First-principles data

LiAlSn2O6 (space group R3), -1.2% biaxial strain in the (0001) plane by SevenNet-l3i5 (machine-learned potential) -> energy relative to the unstrained cell 3.297 meV/atom, mean in-plane stress, positive in tension -4.079 GPa
CdZn$_{4}$S$_{4}$Se (space group R3m, no. 160), uniaxial strain ε = -1.2% along [11$\bar{2}$0] by GGA-PBEsol -> energy relative to the unstrained cell 0.829 meV/atom, uniaxial stress, positive in tension -0.955 GPa
ZrTa$_{3}$Si$_{2}$ (space group Pmc2$_{1}$, no. 26), -1.5% (001) biaxial strain by PET-MAD-S 1.6 (machine-learned potential) -> energy relative to the unstrained cell 7.614 meV/atom, mean in-plane stress, positive in tension -5.075 GPa
W$_{2}$TeO$_{9}$ (space group Cmmm, no. 65), sheared by +1.5% between the [100] and [001] axes by GGA-PBE -> energy relative to the unstrained cell 0.641 meV/atom, shear stress 0.903 GPa
Cd$_{3}$S$_{2}$Te (space group P3m1, no. 156), under biaxial strain of -3% in the (0001) plane, other dimensions fixed by CHGNet 0.3.0 (machine-learned potential) -> energy relative to the unstrained cell 16.07 meV/atom, mean in-plane stress, positive in tension -3.059 GPa
SnSiO$_{4}$ (space group P2, no. 3), +0.8% (100) biaxial strain by PBE+D3(BJ) -> energy relative to the unstrained cell 0.330 meV/atom, mean in-plane stress, positive in tension 0.490 GPa
SrPbTi$_{2}$O$_{6}$ (space group I$\bar{4}$2m, no. 121), uniaxial strain ε = +1% along [001] by GGA-PBE -> energy relative to the unstrained cell 0.781 meV/atom, uniaxial stress, positive in tension 2.056 GPa
Sn$_{5}$S$_{3}$Se$_{7}$ (space group Cm, no. 8), sheared by +2.4% between the [010] and [100] axes by PBE+D3(BJ) -> energy relative to the unstrained cell 1.467 meV/atom, shear stress 0.796 GPa
InAlSb$_{2}$ (space group P$\bar{4}$m2, no. 115), -2.25% (001) biaxial strain by MACE-MPA-0 (machine-learned potential) -> energy relative to the unstrained cell 5.904 meV/atom, mean in-plane stress, positive in tension -1.300 GPa
B$_{2}$AlP$_{2}$As (space group P3m1, no. 156), uniaxial [0001] strain of +2.4%, laterally clamped by GGA-PBEsol -> energy relative to the unstrained cell 7.691 meV/atom, uniaxial stress, positive in tension 6.735 GPa
MgCdGeSiO$_{6}$ (space group R3, no. 146), -1.5% (0001) biaxial strain by GGA-PBEsol -> energy relative to the unstrained cell 6.926 meV/atom, mean in-plane stress, positive in tension -7.125 GPa
SrCuO2 (space group Cmcm), -0.5% biaxial strain in the (001) plane by PET-OMAD-S (machine-learned potential) -> energy relative to the unstrained cell 0.395 meV/atom, mean in-plane stress, positive in tension -0.929 GPa
FePtPdNi (space group R3m, no. 160), -2% (10$\bar{1}$0) biaxial strain by PET-OMat-S (machine-learned potential) -> energy relative to the unstrained cell 10.49 meV/atom, mean in-plane stress, positive in tension -6.306 GPa
Hf$_{2}$ZrTiO$_{8}$ (space group Pm, no. 6), uniaxial [010] strain of +1.6%, laterally clamped by GGA-PBEsol -> energy relative to the unstrained cell 2.110 meV/atom, uniaxial stress, positive in tension 4.260 GPa
TaW6 (space group I4/mmm), -0.75% biaxial strain in the (001) plane by PET-MAD-S 1.6 (machine-learned potential) -> energy relative to the unstrained cell 2.326 meV/atom, mean in-plane stress, positive in tension -3.108 GPa
SnSb2Te4, sheet, +1.5% biaxial strain in its plane by GGA-PBEsol -> energy relative to the unstrained cell 3.199 meV/atom, mean in-plane stress, positive in tension 1.472 N/m
CdZn$_{3}$ (space group Pmm2, no. 25), uniaxial strain ε = -1.6% along [010] by MACE-MPA-0 (machine-learned potential) -> energy relative to the unstrained cell 0.484 meV/atom, uniaxial stress, positive in tension -0.593 GPa
Ba3WO6 (space group R-3), +0.8% biaxial strain in the (0001) plane by CHGNet 0.3.0 (machine-learned potential) -> energy relative to the unstrained cell 0.604 meV/atom, mean in-plane stress, positive in tension 0.622 GPa
Ge$_{4}$SSe$_{3}$ (space group Pm, no. 6), under biaxial strain of -3% in the (001) plane, other dimensions fixed by rev-vdW-DF2 -> energy relative to the unstrained cell 14.94 meV/atom, mean in-plane stress, positive in tension -3.676 GPa
GeSiO4 (space group P21), +1% uniaxial strain along [100] by MACE-MPA-0+D3(BJ) (machine-learned potential) -> energy relative to the unstrained cell 0.213 meV/atom, uniaxial stress, positive in tension 0.435 GPa
2H-SnS$_{2}$ (space group P$\bar{3}$m1, no. 164), -1.6% (0001) biaxial strain by r2SCAN+D3(BJ) -> energy relative to the unstrained cell 6.428 meV/atom, mean in-plane stress, positive in tension -2.799 GPa
rutile TiO$_{2}$ (space group P4$_{2}$/mnm, no. 136), under biaxial strain of +3.6% in the (001) plane, other dimensions fixed by GFN1-xTB (tight binding) -> energy relative to the unstrained cell 19.31 meV/atom, mean in-plane stress, positive in tension 8.247 GPa
InAlO3 (space group P63/mmc), +1% biaxial strain in the (0001) plane by PET-MAD-S 1.6 (machine-learned potential) -> energy relative to the unstrained cell 2.314 meV/atom, mean in-plane stress, positive in tension 3.346 GPa
wurtzite SiGe, uniaxial strain ε = -2% along [1$\bar{1}$00] by LDA -> energy relative to the unstrained cell 4.317 meV/atom, uniaxial stress, positive in tension -3.364 GPa
MoSeTe (space group P$\bar{6}$m2, no. 187), sheared by +1.5% between the [11$\bar{2}$0] and [0001] axes by r2SCAN+rVV10 -> energy relative to the unstrained cell 0.275 meV/atom, shear stress 0.250 GPa
MnWCoNi (space group Fmmm, no. 69), under biaxial strain of +1.5% in the (001) plane, other dimensions fixed by PET-OMAD-S (machine-learned potential) -> energy relative to the unstrained cell 10.19 meV/atom, mean in-plane stress, positive in tension 9.134 GPa
W4SSe7 (space group P3m1), -1% biaxial strain in the (0001) plane by PET-OMAD-S+D3(BJ) (machine-learned potential) -> energy relative to the unstrained cell 3.144 meV/atom, mean in-plane stress, positive in tension -2.750 GPa
PtNiGe2 (space group Pmc21), +2.4% biaxial strain in the (001) plane, other dimensions held by PET-MAD-S 1.6 (machine-learned potential) -> energy relative to the unstrained cell 13.64 meV/atom, mean in-plane stress, positive in tension 5.687 GPa
Bi$_{2}$FeAlO$_{6}$ (space group R3, no. 146), uniaxial strain ε = +0.75% along [0001] by MACE-MPA-0 (machine-learned potential) (remark: not the ground state) -> energy relative to the unstrained cell 0.340 meV/atom, uniaxial stress, positive in tension 1.161 GPa
Ta3MoVC5 (space group R3m), +0.5% biaxial strain in the (11-20) plane by PET-OMAD-S (machine-learned potential) -> energy relative to the unstrained cell 0.818 meV/atom, mean in-plane stress, positive in tension 2.594 GPa
ZrMoN$_{2}$ (space group R$\bar{3}$m, no. 166), sheared by +3.6% between the [11$\bar{2}$0] and [0001] axes by SevenNet-l3i5 (machine-learned potential) -> energy relative to the unstrained cell 4.202 meV/atom, shear stress 3.274 GPa
IrCo2 (space group P-3m1), +0.8% biaxial strain in the (0001) plane by SevenNet-l3i5 (machine-learned potential) -> energy relative to the unstrained cell 2.992 meV/atom, mean in-plane stress, positive in tension 4.647 GPa